First-principles data

According to rVV10, MgAcGeBr [R-3m] (at 1 GPa) has a calculated band gap of 0.8 eV.